DFT results

According to DFT (PBEsol), the Co$_\text{Ni}$ defect (5-fold site) in ScNi$_2$Ge$_3$ in Fmmm, No. 69 (1/8 substitution) (remark: doubtful: it relaxed to a cell whose proportions differ from the given one's by over 8%) has a density of electronic states g(E) within roughly 0.4 eV on either side of the Fermi level of 0.544 states/eV per atom.

At the HSE06 hybrid DFT level, the (11-20) surface plane of Pt$_3$NiAl$_5$ in P3m1, No. 156 (slab thickness = 8.3 Å) shows a computed electronic band gap of 0.00 eV.

At the r2SCAN meta-GGA level, the V$_\text{Ge}$[0] defect (4-fold site) in Ge$_2$SiC in R3m, No. 160 (28 atoms per supercell) (remark: doubtful: the average over energy may be far from the value at the Fermi level itself, and can even change the other way) shows a density of electronic states g(E) within roughly 0.4 eV on either side of the Fermi level of 0.102 states/eV per atom.

According to HSE06 hybrid DFT, the In$_\text{Ge}$ defect (site 2 of 2) in Ge$_2$Si$_3$C$_3$ in Pm, No. 6 (1/8 substitution) has a density of electronic states g(E) within roughly 0.4 eV on either side of the Fermi level of 0.103 states/eV per atom.

According to DFT (PBEsol), a (11-20) thin film of Ba$_2$MgAu$_6$Al (approximately 10 Å thick, indexed in the ordered unit cell, with Cu on the outermost Au sites) has a density of electronic states g(E) within roughly 0.2 eV on either side of the Fermi level of 0.458 states/eV per atom.

At the r2SCAN meta-GGA level, YSc$_2$N$_3$ in Pmmn, No. 59 shows a formation energy of -2.07 eV atom⁻¹.

According to r2SCAN meta-GGA, a neutral Ba vacancy (12-fold site) in Ba3Nb2S7 in I4/mmm (24-atom cell, from the pure elements) has an E$_f$ of 5.59 eV.

At the DFT (PBEsol) level, a neutral La interstitial in LaAuSi in P63/mmc (24-atom cell, from the pure elements) shows an E$_f$ of 1.89 eV.